[PBEsol on HSE06 geometries] sapphire (alumina), Rh in an interstitial position, charge +1, spin 1, about S6 symmetry, nucleus: Al with 6 O at 1.83 to 1.98 Å, 3.7 Å from the atom with the most spin, mean of 6 alike (remark: the isotropic part lacks core polarization): isotropic hyperfine parameter a for ²⁷Al = 4.63 MHz, axial part b of the aluminum-27 hyperfine interaction (A∥ = A_iso + 2b) = 0.61 MHz
[r2SCAN on HSE06 geometries] aluminum nitride, Pt substituting for Al, charge +2, spin 1/2, about Cs symmetry, nucleus: Al with 4 N at 1.87 to 1.96 Å, 3.25 Å from the atom with the most spin, mean of 2 alike (remark: the isotropic part lacks core polarization): isotropic hyperfine parameter a for ²⁷Al = 5.77 MHz, axial part b of the aluminum-27 hyperfine interaction (A∥ = A_iso + 2b) = 0.81 MHz